Calculated properties

r²SCAN predicts that a nanosheet of rhombohedral cadmium chloride in R-3m (2 layers) has a CBM effective mass of 0.42 mₑ.
HSE06@PBE gives a sheet of BN in P-6m2 (3 layers) an electron affinity χ of 0.8 eV. Experimentally, BN (cubic, F-43m) has an electron affinity of -0.3 eV.
GGA-PBEsol gives the H(i)^{0} defect in tetragonal Ba2LaCu2TaO8 in P4/mmm (28-atom cell) a density of states N(E) averaged over approximately EF ± 0.4 eV of 0.172 states/eV per atom.
r²SCAN predicts that the (010) face of orthorhombic TiNb2N3 in Cmcm (15.3 Å film) has a mean NN distance of 2.150 Å, an extent of the slab's atomic coordinates along the surface normal of 14.01 Å and a minimum distance between any two atoms of 2.094 Å.
GGA-PBEsol predicts that a vanadium atom occupying a niobium lattice site in trigonal Hf2Zr3NbN6 in P3m1 (1 in 4) has a lattice parameter a of 3.108 Å, a lattice constant c of 16.28 Å, an average bond length at the dopant site (6 nearest neighbors) of 2.185 Å and a relative change in mean atomic volume of -0.625 %.
PET-MAD-S 1.6 (machine-learned potential) predicts that tetragonal TaNbWC3 in I4mm has a lowest ω_opt(Γ) (< 0 if imaginary) of 47.20 cm^-1.
GGA-PBEsol gives the V(Al)^{0} defect (next to 9 Al and 3 Cu) in triclinic TaCuAl10 in P-1 (36-atom cell, from the pure elements) an energy of formation of 0.3 eV.
GGA-PBE gives the (001) face of cubic iron in Fm-3m (8.5 Å film) (remark: doubtful) a density of states N(E) averaged over approximately EF ± 0.2 eV of 2.250 states/eV per atom.
PBE+D3 gives Cd substituting for Ga in GaAlAsSb in Pmm2 (1 in 8) (remark: doubtful: it includes the strain energy of another functional's geometry) a substitution energy of 0.7 eV.
PBE0 predicts that Sn2Ge2Te3S3 in P21 has a calculated energy band gap of 1.5 eV.
GGA-PBEsol predicts that triclinic K2H4O2BrCl5 in P1 has a volume of 25 Å³ per atom.
MACE-MPA-0 (machine-learned potential) predicts that the (001) face of orthorhombic CaBi2 in Cmcm (9.1 Å film) has a surface energy σ of 0.4 J/m^2.
DFT-LDA predicts that trigonal CdHgSSe in P3m1 has a bulk modulus B0 of 63 GPa.
GGA-PBE gives the Zn(In)^{0} defect in rhombohedral IGZO in R3m (28-atom cell, from the pure elements) an energy of formation of 2.4 eV.
PBE+D3 gives a nanosheet of rhombohedral In2SeS in R3m (4 layers) (remark: doubtful) a valence band maximum below the vacuum level of 6.1 eV.
vdW-DF-cx gives the (001) face of rock-salt scandium phosphide in Fm-3m (15.8 Å film) (remark: doubtful: it includes the strain energy of another functional's geometry) a surface energy σ of 1.1 J/m^2.